Ti₆C₃O₂ (C2/m) by r²SCAN -> imaginary part of the dielectric constant due to interband transitions at 3 eV 8.3, imaginary part of the dielectric constant due to interband transitions at 5 eV 8.3
Ti₃Fe₂Sn₃ (P6̄2m) by r²SCAN -> imaginary part of the dielectric constant due to interband transitions at 3 eV 18, imaginary part of the dielectric constant due to interband transitions at 5 eV 10
HfNb₅C₄ (C2/m) by r²SCAN -> imaginary part of the dielectric constant due to interband transitions at 3 eV 15, imaginary part of the dielectric constant due to interband transitions at 5 eV 11
YCu₄In (F4̄3m) by r²SCAN -> imaginary part of the dielectric constant due to interband transitions at 0.5 eV 0.01, imaginary part of the dielectric constant due to interband transitions at 0.75 eV 2.7, imaginary part of the dielectric constant due to interband transitions at 1 eV 34, imaginary part of the dielectric constant due to interband transitions at 1.25 eV 62, imaginary part of the dielectric constant due to interband transitions at 1.5 eV 85, imaginary part of the dielectric constant due to interband transitions at 2 eV 37
Y₂ScAlO (P4/mmm) by r²SCAN -> imaginary part of the dielectric constant due to interband transitions at 3 eV 10, imaginary part of the dielectric constant due to interband transitions at 5 eV 5.2
La₃RuPt₂ (P4/mmm) by r²SCAN -> imaginary part of the dielectric constant due to interband transitions at 3 eV 14, imaginary part of the dielectric constant due to interband transitions at 5 eV 9.8
MgZr₂Ir₃ (P4/mmm) by r²SCAN -> imaginary part of the dielectric constant due to interband transitions at 3 eV 15, imaginary part of the dielectric constant due to interband transitions at 5 eV 14
Mg₇Ga (P6̄m2) by r²SCAN -> imaginary part of the dielectric constant due to interband transitions at 3 eV 3.6, imaginary part of the dielectric constant due to interband transitions at 5 eV 0.65
Sc2Mg3Ru (P4/mmm) by r²SCAN -> imaginary part of the dielectric constant due to interband transitions at 0.5 eV 51, imaginary part of the dielectric constant due to interband transitions at 0.75 eV 44, imaginary part of the dielectric constant due to interband transitions at 1 eV 36, imaginary part of the dielectric constant due to interband transitions at 1.25 eV 44, imaginary part of the dielectric constant due to interband transitions at 1.5 eV 33, imaginary part of the dielectric constant due to interband transitions at 2 eV 20
YZr₂Pb (Cmcm) by r²SCAN -> imaginary part of the dielectric constant due to interband transitions at 0.5 eV 42, imaginary part of the dielectric constant due to interband transitions at 0.75 eV 40, imaginary part of the dielectric constant due to interband transitions at 1 eV 33, imaginary part of the dielectric constant due to interband transitions at 1.25 eV 30, imaginary part of the dielectric constant due to interband transitions at 1.5 eV 26, imaginary part of the dielectric constant due to interband transitions at 2 eV 20
Mg₂Zn₃Ga₄ (Fmmm) by r²SCAN -> imaginary part of the dielectric constant due to interband transitions at 0.5 eV 163, imaginary part of the dielectric constant due to interband transitions at 0.75 eV 115, imaginary part of the dielectric constant due to interband transitions at 1 eV 90, imaginary part of the dielectric constant due to interband transitions at 1.25 eV 70, imaginary part of the dielectric constant due to interband transitions at 1.5 eV 51, imaginary part of the dielectric constant due to interband transitions at 2 eV 24
Sc₅Pt₂Sb (I4/mcm) by r²SCAN -> imaginary part of the dielectric constant due to interband transitions at 3 eV 13, imaginary part of the dielectric constant due to interband transitions at 5 eV 8.5